{"compound": "ordered CdTe0.25Se0.75", "space_group": "Pmm2, no. 25", "system": "substitutional F on the Te site", "method": "r2SCAN+rVV10 with HSE06 band edges", "remark": "further charges may be stable", "transition level ε(+1/-1) measured from the VBM [eV]": 1.25, "transition level ε(+1/-1) measured down from the CBM [eV]": 0.03}